DFT results

Crystal; System; Theory; Remark; Result
a free-standing (110) film of 6 cation layers cut from tetragonal (P42/nmc) HfO2; indexed on a 3.6 × 3.6 × 5.2 Å cell, with 1 HF taken up on each face per 26 Å² cell; PBEsol on r2SCAN+rVV10 geometries; "not checked against measurements; it may have no barrier to the lower form; the bare film was held to its symmetry; only metastable"; E_ads per HF on the clean slab (negative if exothermic) -2.305 eV
a free-standing (001) film of 6 cation layers cut from polar orthorhombic (Pca21) Hf0.5Zr0.5O2; polar axis c, Hf and Zr in alternate planes, with 3 H2O taken up on each face per 26 Å² cell, faces named by its polarization as cut; r2SCAN on r2SCAN+rVV10 geometries; "the same calculation in r2SCAN+rVV10 missed its lab check; the film left that phase as it relaxed, and what it became depends on the search; rough, as the bare film leaves this phase"; E_ads per H2O on the clean slab (negative if exothermic) -1.078 eV
polar o-phase (Pca21) ZrO2 (001) film with 6 layers of metal ions and vacuum on both sides; polar axis c, with 2 × (F⁻ added on the positive face and O replaced by F on the negative face) per 27 Å² cell, faces named by its polarization as cut; one-shot HSE06 on r2SCAN+rVV10 orbitals and geometries; "not checked against measurements; the film left that phase as it relaxed, and what it became depends on the search; rough, as the bare film leaves this phase"; ΔE per added surface charge pair vs. the bare slab (HF consumed, H2O released, ΔE < 0 is favorable) -2.931 eV